First-principles data

Formula & Space group & System & Method & Remark & Result \\
\hline
BaBiF5 & C2/c & - & HSE06 & - & calculated least direct gap 5.90 eV \\
Al2Ti7O15 & C2/m & - & r2SCAN & the magnetic order is undecided & largest atomic moment 0.40 μB; magnetisation 0.15 T; size of the spin polarisation at Fermi level 89 %; lead of parallel spins over the best other order 2 meV per magnetic atom \\
(110) wurtzstannite Cu2MnGeS4 surface & - & - & r2SCAN & - & surface energy 0.4 J/m² \\
Ge3Se4 & I222 & - & r²SCAN+rVV10 & - & formation energy -0.1 eV per atom \\
LiAlTe2 & I-42d & (110) surface & r²SCAN+rVV10 & - & ionization energy 6.0 eV \\
(10-11) ZrRhSn surface & P-62c, no. 190 & - & r2SCAN & - & surface energy 1.5 J/m² \\
Sc3AsSe3 & I4132, no. 214 & spin polarization neglected & r²SCAN+rVV10 & - & volume 23 Å³ per atom \\
cesium trifluoromethoxide & P21/c, no. 14 & - & r2SCAN & - & calculated band gap 6.9 eV \\
aluminum sulfide & R-3c, no. 167 & element: Al & GIPAW in r²SCAN-L, on the structure from r²SCAN & - & mean shift of ²⁷Al 12 ppm; largest span of ²⁷Al's shielding 5 ppm \\
Li2MgBr4 & Cmmm, no. 65 & - & the RPA on the volume (on r²SCAN's orbitals) & - & volume by the RPA 22.76 Å³ per atom \\
Ti4Sn & P21/m & - & r2SCAN & - & formation energy -0.3 eV per atom \\
(110) CuGaTeS surface & Cc, no. 9 & - & r²SCAN+rVV10 & - & surface energy 0.6 J/m² \\